Simulation summary

| Compound | Symmetry | Case | Method | Remark | Lowest phonon scattering resonance frequency (sharp or broad) from phase-shift analysis [THz] |
|---|---|---|---|---|---|
| β-Ga2O3 | C2/m | Mn on Ga's site, octahedral Ga site, charge +1, 3 unpaired electrons | PBEsol (partly with r2SCAN force constants) + T-matrix | not checked against measurements; the defect's scattering is probably a little low; a charged defect's resonance can depend on the cell's size; leaves out scattering by the defect's spin or reorientation | 7.3 |
| 3C-silicon carbide | - | tantalum substitutional on carbon, q = +1, Ta displaced from the lattice site after relaxation | PBEsol (partly with r2SCAN force constants) + T-matrix | not checked against measurements; the defect's scattering is probably a little low; a charged defect's resonance can depend on the cell's size; from a small supercell, whose images affect the defect strongly | 3.4 |
| gallium arsenide | - | iridium substitutional on gallium, +1 charge state with 1 unpaired e⁻ | r2SCAN + T-matrix | not checked against measurements; the defect's scattering is probably a little low; a charged defect's resonance can depend on the cell's size; leaves out scattering by the defect's spin or reorientation; rough, as its electronic state depends on the k-points | 1.3 |
| indium gallium zinc oxide | R3m, rhombohedral | lithium substitutional on indium, ordered cell, defect charge -2 | HSE06 (partly with r2SCAN force constants) + T-matrix | not checked against measurements; the defect's scattering is probably a little low; a charged defect's resonance can depend on the cell's size; the real, disordered material conducts heat much less well; rough, as an atom is too loosely held to be harmonic | 3.1 |
| zincblende aluminum phosphide | - | P vacancy, in the q = +3 charge state | HSE06 (partly with r2SCAN force constants) + T-matrix | not checked against measurements; the defect's scattering is probably a little low; a charged defect's resonance can depend on the cell's size; a lower structure may have been missed; this charge state may not be the stable one | 4.3 |
| BN | F-43m | Cu on B's site, charge -2 | r2SCAN + T-matrix | not checked against measurements; the defect's scattering is probably a little low; a charged defect's resonance can depend on the cell's size | 6.5 |
| α-Al2O3 | R-3c | Rh on Al's site, neutral | PBEsol (partly with r2SCAN force constants) + T-matrix | not checked against measurements | 8.6 |
| bixbyite In2O3 | Ia-3 | Pt on In's site, S6-symmetric In site, charge +1 | PBEsol (partly with r2SCAN force constants) + T-matrix | not checked against measurements; the defect's scattering is probably a little low; a charged defect's resonance can depend on the cell's size | 3.7 |
| magnesium oxide | - | phosphorus substitutional on oxygen, in the q = -1 charge state | PBEsol (partly with r2SCAN force constants) + T-matrix | not checked against measurements; the defect's scattering is probably a little low; a charged defect's resonance can depend on the cell's size | 5.7 |
| carbon | Fd-3m, cubic | argon interstitial, charge state q = 0 | r2SCAN + T-matrix | not checked against measurements | 8.1 |
| aluminum nitride | - | manganese interstitial, in the q = +1 charge state | r2SCAN + T-matrix | not checked against measurements; the defect's scattering is probably a little low; a charged defect's resonance can depend on the cell's size | 8.2 |
| monoclinic hafnium oxide | P21/c, monoclinic | magnesium substitutional on hafnium, +1 charge state with 1 unpaired e⁻ | r2SCAN + T-matrix | not checked against measurements; the defect's scattering is probably a little low; a charged defect's resonance can depend on the cell's size; leaves out scattering by the defect's spin or reorientation; the host's anharmonic force constants fit less well than usual; rough, as a distortion around the defect is nearly unstable | 2.1 |
| diamond-cubic Ge | Fd-3m | Se on Ge's site, neutral | r2SCAN + T-matrix | not checked against measurements; rough, as its electronic state depends on the k-points; sensitive to a small gap between the defect's levels | 4.6 |
| aluminum arsenide | - | lithium substitutional on aluminum, in the q = -2 charge state | PBEsol (partly with r2SCAN force constants) + T-matrix | not checked against measurements; the defect's scattering is probably a little low; a charged defect's resonance can depend on the cell's size; the change in the bonds probably reaches beyond the atoms calculated | 4.4 |
| zinc-blende InAs | F-43m | La on In's site, neutral | PBEsol (partly with r2SCAN force constants) + T-matrix | not checked against measurements; from a small supercell, whose images affect the defect strongly; the host's gap nearly or wholly closes in this functional | 0.85 |